When an atomically thin sheet of GeSi3H (chlorine replacing the outermost hydrogen) is calculated with PBE, the ionisation energy is 5.77 eV. When the (11-20) surface plane of Hg2MgSTe2 (P3m1, No. 156) (d_slab = 8.9 Å) is calculated with PBEsol, the ionisation energy is 5.41 eV. We ran PBE on a (100) slab of GaInO3 (thickness ≈ 13 Å, indices referred to the ordered cell, Sc substituted for the outermost In) and found that its ionisation energy is 6.41 eV. We ran HSE06@PBE on the (010) surface plane of Zn3S2Se (Imm2, No. 44) (d_slab = 5.8 Å) and found that its ionisation energy is 6.44 eV. We ran PBEsol on the (11-20) surface of KCaCO3F (P-6m2) (12.7 Å film) and found that its ionisation energy is 5.80 eV. When the (100) surface plane of BiCuS2 (Pnma, No. 62) (d_slab = 15.4 Å) is calculated with r2SCAN, the ionisation energy is 4.53 eV. We ran PBE on the (11-20) surface plane of InBAsBi (R3m, No. 160) (d_slab = 8.3 Å) and found that its ionisation energy is 4.43 eV. We ran HSE06@PBE on an atomically thin sheet of ordered W0.5Mo0.5Te2 (Cm, No. 8) (number of layers: 1) and found that its ionisation energy is 4.89 eV. When Cr substituting for W in a sheet of WSSe (25% Cr) is calculated with LAK (remark: doubtful), the ionisation energy is 5.19 eV. When the (11-20) surface plane of Si3GeSn2 (P3m1, No. 156) (film thickness: 4.2 Å, termination: H) is calculated with HSE06, the ionisation energy is 5.48 eV. We ran r2SCAN on the (0001) surface plane of MgGeO3 ilmenite (d_slab = 9.2 Å) and found that its ionisation energy is 6.15 eV. When the (0001) surface of hexagonal Gd2O3 (P-3m1) (17.5 Å film) is calculated with PBEsol, the ionisation energy is 5.82 eV. We ran r2SCAN on the (10-10) surface plane of w-AlN (d_slab = 8.1 Å) and found that its ionisation energy is 5.87 eV. As measured, AlN (P63mc) has an ionisation energy of 9.5 eV (air-exposed epitaxial film, unchanged after sputter and anneal, synchrotron ARUPS). When a (110) slab of ZnTe (approximately 9 Å thick, with Se on the outermost Te sites) is calculated with HSE06@PBE, the ionisation energy is 5.95 eV. We ran PBE on the (001) surface plane of SnGeSi (C2/m, No. 12) (film thickness: 16.0 Å, termination: H) and found that its ionisation energy is 4.44 eV. We ran PBEsol on the (11-20) surface plane of Ca2BaSb2 (P-3m1, No. 164) (d_slab = 7.6 Å) and found that its ionisation energy is 3.35 eV. When the (100) surface of Ga6P3Sb2As (C2) (6.1 Å film) is calculated with r2SCAN, the ionisation energy is 5.36 eV. When the (11-20) surface plane of AlInPAs (R3m, No. 160) (d_slab = 8.1 Å) is calculated with HSE06@PBE, the ionisation energy is 5.67 eV. We ran PBEsol on the (100) surface of Sr2TiSnO6 (I4/m) (5.6 Å film) and found that its ionisation energy is 5.50 eV. We ran LDA on a sheet of GeSb2Te4 (R3m) (1 layer) (remark: doubtful) and found that its ionisation energy is 4.01 eV. When the (010) surface plane of AlGaTlP3 (Imm2, No. 44) (d_slab = 6.0 Å) is calculated with HSE06@PBE, the ionisation energy is 5.55 eV. When the (11-20) surface plane of AlGaNP (P3m1, No. 156) (d_slab = 8.9 Å) is calculated with HSE06, the ionisation energy is 5.63 eV. When the (010) surface plane of AlGaIn3P5 (Imm2, No. 44) (d_slab = 4.0 Å) is calculated with PBEsol, the ionisation energy is 5.40 eV. When the (100) surface plane of KC (Immm, No. 71) (d_slab = 9.3 Å) is calculated with PBEsol, the ionisation energy is 3.79 eV. When a sheet of MgCl2 (Pmma) (2 layers) is calculated with HSE06, the ionisation energy is 8.54 eV. When the (100) surface plane of orthorhombic ZnSiN2 (d_slab = 7.9 Å) is calculated with PBE, the ionisation energy is 5.55 eV. We ran LDA on the (11-20) surface of LaYO3 (P3m1) (7.6 Å film) and found that its ionisation energy is 4.41 eV. When the (110) surface plane of ordered Sn0.25Si0.75 (C2/m, No. 12) (film thickness: 11.6 Å, termination: H) is calculated with LDA, the ionisation energy is 4.91 eV. We ran PBE on the (010) surface plane of CaF2 (Pmc21, No. 26) (d_slab = 12.5 Å) and found that its ionisation energy is 7.93 eV. Measurements on CaF2 (Fm-3m) find an ionisation energy of 11.96 eV (printed as work function, counted from valence band top). We ran r2SCAN on a (10-10) slab of InSb (thickness t ≈ 12 Å) and found that its ionisation energy is 4.75 eV. We ran r2SCAN on Zn substituting for In in a sheet of InGaSe2 (1 in 9) (remark: doubtful) and found that its ionisation energy is 6.12 eV. We ran PBE on the (110) surface plane of Zn2SiO4 (I-42d, No. 122) (d_slab = 12.4 Å) and found that its ionisation energy is 7.72 eV.